First-principles data

When CuAu-ordered GaSb<sub>0.5</sub>As<sub>0.5</sub> is calculated with LDA (remark: doubtful: it includes the strain energy of another functional's geometry), the energy relative to the composition-weighted average of GaSb and GaAs in their F-43m forms is 28.91 meV/atom.